DFT results

LDA predicts that rhombohedral cesium silver fluoride (CsAgF2) (space group R-3m) has a m_e* of 0.45 m₀.

PBE predicts that AuCoAs (space group P-62m) (at 2.5 GPa) has a computed energy gap of 0.00 eV.

PET-OMAD-S (machine-learned potential) predicts that cubic copper fluoride (CuF) (space group Fm-3m) (remark: doubtful: the cell is unstable against strain in DFT) has an elastic stiffness c11 of 74.47 GPa, an elastic stiffness c12 of 112.6 GPa and an elastic stiffness c44 of -24.60 GPa.

SevenNet-l3i5 (machine-learned potential) gives monoclinic intermetallic Pd3HgCd3Sn (space group Pm) (+1% biaxial strain parallel to (100)) a volume of 19.3 Å³/atom.

PBEsol gives B20 RuGe (space group P213) (+0.75% biaxial strain in the (001) plane) a crystal density of 10.19 g cm⁻³, a mean nearest-neighbor separation of 2.449 Å, a d_min(Ge–first shell) of 2.449 Å, a longest Ge bond length in the first coordination shell of 3.027 Å and a perpendicular strain ε_⊥ along the (001) normal of -0.853 %.

WC predicts that tetragonal lead zirconium hafnium oxide (Pb3ZrHf2O9) (space group P4/mmm) has a computed energy gap of 2.34 eV.

PBE predicts that hexagonal magnesium zinc sulfide (Mg3ZnS4) (space group P-6m2) has a formation enthalpy of -1.15 eV atom⁻¹.

PBE+D3(BJ) gives CuPt-ordered GaAlAs2 (space group R3m) a volume of 23.0 Å³/atom.

PBEsol predicts that monoclinic Co2GeSi (space group P21/m) has a crystal density of 7.517 g cm⁻³, a mean nearest-neighbor separation of 2.286 Å, a lattice parameter along the a axis of 5.337 Å, a lattice parameter b of 3.002 Å, a unit-cell parameter c of 6.027 Å and a lattice parameter β (conventional cell) of 90.18 degrees.

LDA gives tetragonal lead titanium molybdenum oxide (Pb2TiMoO6) (space group I4/m) an electronic density of states near the Fermi level (within about 0.2 eV) of 0.374 states/eV per atom.

PET-OMAD-S (machine-learned potential) predicts that ScTe (space group P63/mmc) (+3% uniaxial strain along [11-20]) has a strain energy of 3.466 meV atom⁻¹ and a uniaxial stress (tension positive) of 1.551 GPa.

rev-vdW-DF2 predicts that CrSSe (space group P3m1) (+0.5% biaxial strain in the (0001) plane) has an electronic density of states near the Fermi level (within about 0.4 eV) of 0.599 states/eV per atom, a spin polarization near the Fermi level of 75.37 %, a maximum atom-resolved spin moment of 2.428 μ_B, a strain energy of 0.322 meV atom⁻¹ and a direction-averaged in-plane stress σ_ip (positive for tension) of 0.651 GPa.

rev-vdW-DF2 predicts that orthorhombic S3TeW2 (space group Pmn21) has a computed direct gap E_g,dir of 0.709 eV.

revPBE predicts that hexagonal intermetallic LiZn2 (space group P6/mmm) has an electronic density of states near the Fermi level (within about 0.2 eV) of 0.275 states/eV per atom, an average Fermi velocity of 9.817 10⁵ m/s, a shear modulus (VRH average) of 29.85 GPa, a Young's modulus E in the Hill approximation of 74.71 GPa, an elastic stiffness c11 of 124.7 GPa and an elastic stiffness c12 of 28.80 GPa.

PBEsol gives rhombohedral aluminum hydride (AlH3) (space group R-3c) (remark: without LO-TO splitting) an ω_max(Γ) of 1937 cm^-1.

SevenNet-0 (machine-learned potential) gives hexagonal intermetallic NaAgSn (space group P63/mmc) a volume of 22.4 Å³/atom.